First-principles data

compound; system; functional; remark; result
Zn substituting for one Al atom at a depth of 5.7 Å in Al-terminated NiAl(100); -; RPBE on rescaled rev-vdW-DF2 geometries; "the same calculation in rev-vdW-DF2 missed its lab check on pure metals; the clean slab may be magnetic"; E_sub (Zn replacing Al, solid Zn and Al as references) 0.78 eV
pair of neutral Ta and Pb atoms in vacuum; lowest-lying state found, measured from the free-atom dissociation limit; scalar-relativistic r2SCAN; "not checked against measurements; lacks spin-orbit coupling, which matters here"; "interaction energy at a separation of 2 Å 3.167 eV; interaction energy at a separation of 2.2 Å -0.251 eV; interaction energy at a separation of 2.4 Å -1.700 eV"